Simulation summary

| formula | case | theory | remark | result |
|---|---|---|---|---|
| Si–O bond cleavage by aqueous F⁻ in the low-k organosilicate cluster model Si(CH3)(OH)2-OSiH3 | with 1 more explicit water and 1 M etchant, adduct-forming associative path | DLPNO-CCSD(T)/CBS//B3LYP-D4 plus ωB97M-V/SMD solvation | this method missed its lab check; with so few waters the separated reactants lie too high, so the etchant seems too reactive | relative Gibbs energy of the pre-reactive complex (25 °C, separated reactants as zero) -15.0 kJ/mol; Gibbs energy of activation Δ‡G for TS1 measured from the isolated reactants (formation of the Si-F bond, 25 °C) 12.3 kJ/mol; ΔG(INT) vs. separated reactants (adduct, 25 °C) 0.1 kJ/mol; ΔG of TS2 vs. separated reactants (Si–O cleavage, 25 °C) 21.7 kJ/mol; relative free energy of the product complex (PC) at 25 °C, with the sum of the isolated reactants set to zero -3.2 kJ/mol |
| the aqueous oxidation of the Si-Si bond of Si(SiH3)(OH)2-SiH3 (a cluster model of silicon) by Cl2 | 3 further explicit waters, etchant at 1 mol/L, one-step oxidation | DLPNO-CCSD(T)/CBS//B3LYP-D4 plus ωB97M-V/SMD solvation | this method missed its lab check | relative Gibbs energy of the pre-reactive complex (25 °C, separated reactants as zero) 14.7 kJ/mol; GTS − G_reactants (separated reactants) for making 2 Si-Cl bonds and breaking Si-Si and Cl-Cl, at 25 °C 70.3 kJ/mol; relative free energy of the product complex (PC) at 25 °C, with the sum of the isolated reactants set to zero -401.7 kJ/mol |
| aqueous OH⁻ scission of the corner Si-C bond of SiH-CH2 in the Si4(CH2)6 cage cluster (other corners H-terminated), modelling SiC | reactants plus 3 explicit H2O, etchant conc. 1 M, direct non-adduct route | PBE0-D3(BJ)/SMD//B3LYP-D4 | this method missed its lab check | relative Gibbs energy of the pre-reactive complex (25 °C, separated reactants as zero) 32.8 kJ/mol; Gibbs energy of the first transition state relative to the separated reactants (Si-O forms and Si-C breaks, 25 °C) 140.2 kJ/mol; intermediate free energy referenced to the free reactants (bond broken, entering group bonded to the centre, 25 °C) 122.5 kJ/mol; G_rel of the 2nd TS (H transfer, 25 °C, reference: reactants at infinite separation) 123.1 kJ/mol; relative free energy of the product complex (PC) at 25 °C, with the sum of the isolated reactants set to zero -54.0 kJ/mol |
| aqueous cleavage of the Sn-O bond of Sn(OH)3-OGa(OH)2(H2O) (a cluster model of an oxide of In, Ga, Zn or Sn, such as IGZO or ITO) by oxalic acid | explicit solvation by 3 further H2O, 1 mol dm⁻³ etchant, mechanism in which the metal first coordinates the new ligand | PBE0-D3(BJ)/SMD//B3LYP-D4 | this method missed its lab check; includes the metal's uptake of water; the metal may hold too few waters; forms with a further bridge, which can be much lower, were left out | relative Gibbs energy of the pre-reactive complex (25 °C, separated reactants as zero) -71.6 kJ/mol; Gibbs energy of activation Δ‡G for TS1 measured from the isolated reactants (formation of the Sn-O bond, 25 °C) -48.6 kJ/mol; free energy of the second transition state (formation of the Sn–O bond) relative to the isolated reactants at 25 °C -53.4 kJ/mol |
| zinc–oxygen bond breaking in Zn(OH)(H2O)2–OIn(OH)2(H2O) on reaction with HCl in water (cluster model of an oxide of indium, gallium, zinc or tin, for example IGZO or ITO) | extra explicit H2O: 3, etchant: 1 mol/L, preassociated, pathway: metal binds incoming ligand first | PBE0-D3(BJ)/SMD//B3LYP-D4 | this method missed its lab check; includes the metal's uptake of water; the metal may hold too few waters; forms with a further bridge, which can be much lower, were left out | relative Gibbs energy of the pre-reactive complex (25 °C, separated reactants as zero) -59.2 kJ/mol; Gibbs energy of activation Δ‡G for TS1 measured from the isolated reactants (formation of the Zn-Cl bond, 25 °C) -47.5 kJ/mol; ΔG of the intermediate vs. separated reactants (bond intact, new ligand other than H2O on the metal, 25 °C) -89.5 kJ/mol; ΔG of TS2 relative to the separated reactants (Zn–O formation and Zn–O cleavage, 25 °C) -43.4 kJ/mol; relative free energy of the product complex (PC) at 25 °C, with the sum of the isolated reactants set to zero -75.8 kJ/mol |
| aqueous acid etch step on an oxidized Sn nitride surface (cluster SnF3-NHSn(OH)3, Sn-N bond hydrolyzed with H3O⁺) | microsolvated by 3 additional H2O, c(etchant) = 1 mol/L, bond hydrolysis | r²SCAN-D4/SMD//B3LYP-D4 | this method missed its lab check; includes the metal's uptake of water; the metal may hold too few waters; forms with a further bridge, which can be much lower, were left out | relative Gibbs energy of the pre-reactive complex (25 °C, separated reactants as zero) -188.0 kJ/mol; free-energy level of the transition state relative to the separated reactants, Sn-N bond scission with H transfer, 25 °C -95.7 kJ/mol; relative free energy of the product complex (PC) at 25 °C, with the sum of the isolated reactants set to zero -198.1 kJ/mol |
| aqueous-phase hydrolysis of the Si-N linkage by H3O⁺ in the SiF3-NHSi(CH3)3 cluster representing SiCN | associative pathway, 3 additional explicit waters, etchant concentration 1 mol/L | ωB97M-V/C-PCM//B3LYP-D4 | this method missed its lab check; probably too high, as the hydronium must stay beside the bond | relative Gibbs energy of the pre-reactive complex (25 °C, separated reactants as zero) 42.1 kJ/mol; free-energy difference at 25 °C (first intermediate, an adduct, minus separated reactants) 65.7 kJ/mol; free energy of intermediate 2 (an adduct) with respect to the isolated reactants at 25 °C 15.7 kJ/mol; free energy of the H-transfer transition state TS3 relative to the isolated reactants at 25 °C 17.4 kJ/mol; ΔG(INT3, adduct) vs. separated reactants at 25 °C 11.6 kJ/mol; Gibbs energy ΔG of the fourth TS (silicon–nitrogen bond cleavage and hydrogen transfer) relative to the separate reactants at 25 °C 47.6 kJ/mol |
| Si-N cleavage reaction in silicon nitride wet etching by aqueous OH⁻ (model cluster Si(NH2)2(OH)-NHSiH3) | associative pathway, 4 additional explicit waters, etchant concentration 1 mol/L | r²SCAN-D4/SMD//B3LYP-D4 | this method missed its lab check | relative Gibbs energy of the pre-reactive complex (25 °C, separated reactants as zero) -9.5 kJ/mol; Gibbs energy of activation Δ‡G for TS1 measured from the isolated reactants (formation of the Si-O bond, 25 °C) 46.5 kJ/mol; free-energy difference at 25 °C (first intermediate, an adduct, minus separated reactants) 16.2 kJ/mol; G_rel of the 2nd TS (H transfer, 25 °C, reference: reactants at infinite separation) 23.6 kJ/mol; free energy of intermediate 2 (an adduct) with respect to the isolated reactants at 25 °C -4.8 kJ/mol; ΔG(INT3, adduct) vs. separated reactants at 25 °C 32.7 kJ/mol |
| aqueous-phase scission of the molybdenum–oxygen bond in MoO2(OH)-OMoO2OH (a molecular model for MoO3) by H2O2 (whose oxygen–oxygen bond stays intact) | explicit solvation by 3 further H2O, 1 mol dm⁻³ etchant, mechanism in which the metal first coordinates the new ligand | LC-ωPBE-D3(BJ)/SMD//B3LYP-D4 | this method missed its lab check; includes the metal's uptake of water; the metal may hold too few waters; forms with a further bridge, which can be much lower, were left out | relative Gibbs energy of the pre-reactive complex (25 °C, separated reactants as zero) 1.0 kJ/mol; Gibbs energy of activation Δ‡G for TS1 measured from the isolated reactants (formation of the Mo-O bond, 25 °C) 21.5 kJ/mol; ΔG(INT1) at 25 °C relative to separated reactants (scissile bond intact, incoming non-water ligand coordinated to the metal) 5.4 kJ/mol; G_rel of intermediate 2 after coordination of a new non-water ligand to the metal and before bond cleavage (25 °C, reference: separated reactants) -14.1 kJ/mol; free energy of the H-transfer transition state TS3 relative to the isolated reactants at 25 °C 20.2 kJ/mol |
| aqueous-phase hydrolysis of the Si-O linkage by H3O⁺ in the Si(OH)3-OSi(OSiH3)3 cluster representing SiO2 | associative pathway, 3 additional explicit waters, etchant concentration 1 mol/L | ωB97M-V/SMD//B3LYP-D4 | this method missed its lab check; probably too high, as the hydronium must stay beside the bond | relative Gibbs energy of the pre-reactive complex (25 °C, separated reactants as zero) 33.9 kJ/mol; Gibbs free energy of the first transition state (Si-O bond formation and H transfer) relative to the separated reactants at 25 °C 84.5 kJ/mol; ΔG(INT) vs. separated reactants (adduct, 25 °C) 83.1 kJ/mol; G(TS2) − G(separated reactants) for Si–O bond breaking with H transfer at 25 °C 86.2 kJ/mol; relative free energy of the product complex (PC) at 25 °C, with the sum of the isolated reactants set to zero 58.4 kJ/mol |
| aqueous cleavage of the Si-Si bond of Si(OH)-Si at a corner of a ten-atom cage cut from silicon and capped with H, as on a (111) face (a cluster model of silicon) by HF with H3O⁺ | associative route in 1 M pre-associated etchant with 3 extra explicit solvent waters | ωB97M-V/SMD//B3LYP-D4 | this method missed its lab check | relative Gibbs energy of the pre-reactive complex (25 °C, separated reactants as zero) 20.3 kJ/mol; Gibbs free energy of the first transition state (Si-F bond formation and H transfer) relative to the separated reactants at 25 °C 82.0 kJ/mol; ΔG(INT) vs. separated reactants (adduct, 25 °C) 71.9 kJ/mol; Gibbs free energy of TS2 (Si–Si cleavage with 3 H transfers) relative to the separated reactants at 25 °C 109.9 kJ/mol; relative free energy of the product complex (PC) at 25 °C, with the sum of the isolated reactants set to zero -70.5 kJ/mol |
| Si–O bond cleavage in SiF3-OSiH3 (a cluster model of SiO2) by H3PO4 in aqueous solution | associative pathway, 6 additional explicit waters, etchant concentration 1 mol/L | LC-ωPBE-D3(BJ)/SMD//B3LYP-D4 | this method missed its lab check | relative Gibbs energy of the pre-reactive complex (25 °C, separated reactants as zero) 40.2 kJ/mol; Gibbs energy of activation Δ‡G for TS1 measured from the isolated reactants (formation of the Si-O bond, 25 °C) 46.9 kJ/mol; free-energy difference at 25 °C (first intermediate, an adduct, minus separated reactants) 9.3 kJ/mol; free energy of the second transition state (formation of the Si–O bond) relative to the isolated reactants at 25 °C 26.9 kJ/mol; free energy of intermediate 2 (an adduct) with respect to the isolated reactants at 25 °C -2.0 kJ/mol; free energy at 25 °C of the third activated complex (3 hydrogen transfers) with the separated reactants taken as zero 15.1 kJ/mol |
| aqueous oxidation of the Si-Si bond of Si(NH2)3-SiH3 (a cluster model of silicon-rich nitride) by HO2⁻ | 3 more waters included explicitly, 1 mol dm⁻³ etchant, oxidation proceeds stepwise | ωB97M-V/SMD//B3LYP-D4 | this method missed its lab check | relative Gibbs energy of the pre-reactive complex (25 °C, separated reactants as zero) 20.0 kJ/mol; Gibbs energy of activation Δ‡G for TS1 measured from the isolated reactants (formation of the Si-O bond, 25 °C) 37.4 kJ/mol; ΔG(INT) vs. separated reactants (adduct, 25 °C) 21.0 kJ/mol; ΔG‡ of TS2 measured from the separated reactants at 25 °C (Si–O formation with Si–Si and O–O scission) 31.3 kJ/mol; relative free energy of the product complex (PC) at 25 °C, with the sum of the isolated reactants set to zero -544.9 kJ/mol |
| rupture of the Sc-N linkage in the Sc(OH)2(H2O)-NHSc(OH)2(H2O) cluster (a model of ScN) by H2O2 with its O-O bond intact, in water | explicit solvation by 3 further H2O, 1 mol dm⁻³ etchant, mechanism in which the metal first coordinates the new ligand | PBE0-D3(BJ)/SMD//B3LYP-D4 | this method missed its lab check; includes the metal's uptake of water; the metal may hold too few waters; forms with a further bridge, which can be much lower, were left out | relative Gibbs energy of the pre-reactive complex (25 °C, separated reactants as zero) -56.3 kJ/mol; Gibbs free energy of the first transition state (Sc-O bond formation and H transfer) relative to the separated reactants at 25 °C -23.5 kJ/mol; ΔG of the intermediate vs. separated reactants (bond intact, new ligand other than H2O on the metal, 25 °C) -73.3 kJ/mol; G(TS2) − G(separated reactants) for Sc–N bond breaking with H transfer at 25 °C -25.4 kJ/mol; relative free energy of the product complex (PC) at 25 °C, with the sum of the isolated reactants set to zero -125.1 kJ/mol |
| the aqueous cleavage of the Si-N bond of Si(OSiH3)2(OH)-NHSiH3 (a cluster model of silicon oxynitride) by HF | 3 further explicit waters, etchant at 1 mol/L, associative path | ωB97M-V/SMD//B3LYP-D4 | this method missed its lab check | relative Gibbs energy of the pre-reactive complex (25 °C, separated reactants as zero) 19.8 kJ/mol |
| Si-O bond breaking by the HF/H3O⁺ pair in the water-solvated Si(OSiH3)2(CH3)-OSiH3 cluster model of a low-dielectric-constant organosilicate | associative route in 1 M pre-associated etchant with 3 extra explicit solvent waters | ωB97M-V/SMD//B3LYP-D4 | this method missed its lab check | relative Gibbs energy of the pre-reactive complex (25 °C, separated reactants as zero) 32.6 kJ/mol; free energy of TS1 with respect to the isolated reactants at 25 °C (Si–F formation with 2 H transfers) 85.3 kJ/mol; free-energy difference at 25 °C (first intermediate, an adduct, minus separated reactants) 83.6 kJ/mol; free energy of intermediate 2 (an adduct) with respect to the isolated reactants at 25 °C 56.3 kJ/mol; relative free energy of the product complex (PC) at 25 °C, with the sum of the isolated reactants set to zero 21.7 kJ/mol |